LAK on r²SCAN geometries gives an O atom (bonded to 4 In; 2.98 Å from the defect) at interstitial H (charge -1; as H on metal; nearest metals In at 1.9 Å, In at 2.0 Å, Zn at 2.9 Å, In at 3.1 Å and In at 3.1 Å) in a-InZnO (In:Zn = 2:1) (remark: such values missed their lab check; a learned potential made the glass; usually not the lowest form at this charge; the sign means little, as η is near 1) a C_Q (e²qQ/h) of ¹⁷O of -1.66 MHz.
HSE06 on r²SCAN geometries predicts that an O atom (bonded to 1 In and 3 Zn; 3.06 Å from the defect) at an O vacancy with one H 4.2 Å away (charge -1; as H on metal; the missing O was bonded to 2 In and 2 Zn; the metals nearest to the vacant site are In at 1.6 Å, Zn at 2.0 Å, Zn at 2.5 Å, In at 3.1 Å and Zn at 3.3 Å) in a-InZnO (In:Zn = 1:2) (remark: such values missed their lab check; a learned potential made the glass; it may ionize in a larger cell; metals trap two of the electrons, and in HSE06 such forms are almost never as stable as charge +1) has a C_Q (e²qQ/h) of ¹⁷O of -1.80 MHz.
HSE06 on r²SCAN geometries predicts that an O atom (bonded to 1 Ga and 3 Zn at 1.86 to 2.04 Å) in amorphous Ga-Zn oxide (Ga:Zn = 1:1) (defect-free, quenched sample 8) (remark: such values missed their lab check; a learned potential made the glass) has a C_Q (e²qQ/h) of ¹⁷O of -2.97 MHz.
LAK on r²SCAN geometries gives an O atom (bonded to 3 In; to 3 In and 1 Ga without the defect; 2.58 Å from the defect) at an O vacancy (charge +2; the missing O was bonded to 4 In; nearest metals In at 2.2 Å, In at 2.6 Å, In at 2.7 Å, In at 3.1 Å and In at 3.6 Å) in amorphous In-Ga-Zn oxide (In:Ga:Zn = 3:1:1) (remark: such values missed their lab check; a learned potential made the glass) a C_Q (e²qQ/h) of ¹⁷O of 4.97 MHz.
HSE06 on r²SCAN geometries predicts that an O atom (bonded to 3 In and 1 Zn; 3.06 Å from the defect) at interstitial H (charge -1; as H on metal; nearest metals In at 1.8 Å, In at 2.1 Å, In at 2.8 Å, In at 3.1 Å and In at 3.2 Å) in amorphous In-Zn oxide (In:Zn = 5:1) (remark: such values missed their lab check; a learned potential made the glass; usually not the lowest form at this charge) has a C_Q (e²qQ/h) of ¹⁷O of 2.38 MHz.
HSE06 on r²SCAN geometries gives an O atom (bonded to 1 In and 3 Zn; 3.27 Å from the defect) at an O vacancy holding one H (charge -1; as H on metal; the missing O was bonded to 1 In and 3 Zn; nearest metals In at 1.6 Å, Zn at 2.0 Å, Zn at 2.0 Å, Zn at 2.2 Å and Zn at 3.1 Å) in amorphous indium gallium zinc oxide with an atomic ratio of In:Ga:Zn = 2:1:3 (remark: such values missed their lab check; a learned potential made the glass; it may ionize in a larger cell; metals trap two of the electrons, and in HSE06 such forms are almost never as stable as charge +1) a C_Q (e²qQ/h) of ¹⁷O of 3.12 MHz.
r2SCAN meta-GGA predicts that an O atom (bonded to 1 In and 2 Ga; 3.32 Å from the defect) at interstitial H (charge -1; as a hydroxyl; nearest metals In at 2.6 Å, In at 2.6 Å, Ga at 2.7 Å, Ga at 2.8 Å and Ga at 3.0 Å) in amorphous In-Ga-Zn oxide (In:Ga:Zn = 1:2:1) (remark: such values missed their lab check; a learned potential made the glass; metals trap two of the electrons, and in HSE06 such forms are almost never as stable as charge +1; includes a lasting rearrangement of the glass) has a C_Q (e²qQ/h) of ¹⁷O of 5.02 MHz and an electric field gradient asymmetry parameter of 0.48.
HSE06 on r²SCAN geometries predicts that an O atom (bonded to 2 In and 1 Ga; 3.95 Å from the defect) at an O vacancy with one H 2.5 Å away (charge -1; as H on metal; the missing O was bonded to 3 In and 1 Zn; the metals nearest to the vacant site are In at 1.6 Å, In at 1.8 Å, Zn at 2.7 Å, In at 2.7 Å and In at 3.3 Å) in amorphous indium gallium zinc oxide with an atomic ratio of In:Ga:Zn = 5:1:3 (remark: such values missed their lab check; a learned potential made the glass; metals trap two of the electrons, and in HSE06 such forms are almost never as stable as charge +1) has a C_Q (e²qQ/h) of ¹⁷O of 6.03 MHz.
LAK on r²SCAN geometries gives an O atom (neighbours Ga at 1.82 Å (which has 4 O), Ga at 1.89 Å (5 O), Ga at 1.94 Å (5 O); 3.33 Å from the defect) at interstitial H (charge -1; as H on metal; nearest metals Zn at 1.7 Å, Ga at 1.7 Å, Ga at 2.6 Å, Ga at 2.6 Å and Ga at 3.3 Å) in a-GaZnO (Ga:Zn = 5:1) (remark: such values missed their lab check; a learned potential made the glass; usually not the lowest form at this charge) a C_Q (e²qQ/h) of ¹⁷O of 4.24 MHz and an electric field gradient asymmetry parameter of 0.46.
HSE06 on r²SCAN geometries predicts that an O atom (bonded to 1 Ga and 3 Zn; 3.33 Å from the defect) at an O vacancy (charge 0; the missing O was bonded to 2 Ga and 1 Zn; nearest metals Ga at 1.5 Å, Ga at 1.7 Å, Zn at 2.0 Å, Zn at 3.5 Å and Ga at 3.6 Å) in amorphous indium gallium zinc oxide with an atomic ratio of In:Ga:Zn = 1:1:2 (remark: such values missed their lab check; a learned potential made the glass) has a C_Q (e²qQ/h) of ¹⁷O of -2.99 MHz.
LAK on r²SCAN geometries predicts that an O atom (bonded to 2 In and 2 Ga; 2.84 Å from the defect) at an O vacancy holding one H (charge -1; as H on metal; the missing O was bonded to 3 In and 1 Ga; nearest metals In at 1.9 Å, Ga at 2.1 Å, In at 2.1 Å, In at 2.6 Å and In at 3.3 Å) in a-InGaO (In:Ga = 2:1) (remark: such values missed their lab check; a learned potential made the glass; the structure isn't a minimum in HSE06; it may ionize in a larger cell; metals trap two of the electrons, and in HSE06 such forms are almost never as stable as charge +1) has a C_Q (e²qQ/h) of ¹⁷O of 2.28 MHz.
r2SCAN meta-GGA gives an O atom (bonded to 1 In and 3 Zn; 3.35 Å from the defect) at an O vacancy holding one H (charge -1; as H on metal; the missing O was bonded to 2 In and 1 Zn; nearest metals In at 1.7 Å, Zn at 1.8 Å, In at 2.6 Å, Zn at 2.8 Å and In at 3.0 Å) in a-InZnO (In:Zn = 1:5) (remark: such values missed their lab check; a learned potential made the glass; it may ionize in a larger cell; metals trap two of the electrons, and in HSE06 such forms are almost never as stable as charge +1) a C_Q (e²qQ/h) of ¹⁷O of -2.59 MHz and an electric field gradient asymmetry parameter of 0.18.
HSE06 on r²SCAN geometries predicts that an O atom (bonded to 4 In at 2.05 to 2.39 Å) in amorphous indium gallium zinc oxide with an atomic ratio of In:Ga:Zn = 3:2:1 (defect-free, quenched sample 7) (remark: such values missed their lab check; a learned potential made the glass) has a C_Q (e²qQ/h) of ¹⁷O of -3.22 MHz.
LAK on r²SCAN geometries gives an O atom (bonded to 1 In, 1 Ga and 2 Zn; 3.53 Å from the defect) at interstitial H (charge +1; as a hydroxyl; nearest metals Ga at 2.5 Å, In at 2.6 Å, Ga at 2.7 Å, In at 2.9 Å and Ga at 2.9 Å) in amorphous indium gallium zinc oxide with an atomic ratio of In:Ga:Zn = 2:3:1 (remark: such values missed their lab check; a learned potential made the glass) a C_Q (e²qQ/h) of ¹⁷O of 2.06 MHz.
LAK on r²SCAN geometries gives an O atom (bonded to 4 In; 3.84 Å from the defect) at an O vacancy holding one H (charge -1; as H on metal; the missing O was bonded to 2 In and 1 Ga; nearest metals In at 1.6 Å, In at 2.1 Å, Ga at 2.4 Å, Zn at 3.6 Å and In at 3.9 Å) in amorphous indium gallium zinc oxide with an atomic ratio of In:Ga:Zn = 10:1:1 (remark: such values missed their lab check; a learned potential made the glass; it may ionize in a larger cell; metals trap two of the electrons, and in HSE06 such forms are almost never as stable as charge +1) a C_Q (e²qQ/h) of ¹⁷O of 1.84 MHz.
r2SCAN meta-GGA gives an O atom (bonded to 2 Ga and 1 Zn at 1.85 to 2.02 Å) in a-GaZnO (Ga:Zn = 1:2) (defect-free, quenched sample 5) (remark: such values missed their lab check; a learned potential made the glass) a C_Q (e²qQ/h) of ¹⁷O of -4.13 MHz and an electric field gradient asymmetry parameter of 0.76.